{"formula": "Cl1 Gd1 H1 I1", "sg": "P6_3mc, #186", "xc": "r2SCAN+rVV10", "average spin moment ms per Gd site including the moments it induces [Bohr magnetons]": 7}
{"formula": "Ba1 Cu2 Ge2 O7", "sg": "Pnma, #62", "xc": "r2SCAN meta-GGA", "average spin moment ms per Cu site including the moments it induces [Bohr magnetons]": 0.88}
{"formula": "MnTiTeO6", "sg": "P-31c", "xc": "r2SCAN+U", "average spin moment ms per Mn site including the moments it induces [Bohr magnetons]": 5}
{"formula": "Nd3NiGaS7 (neodymium nickel gallium sulfide)", "sg": "P6_3, #173", "xc": "r2SCAN meta-GGA", "average spin moment ms per Ni site including the moments it induces [Bohr magnetons]": 2}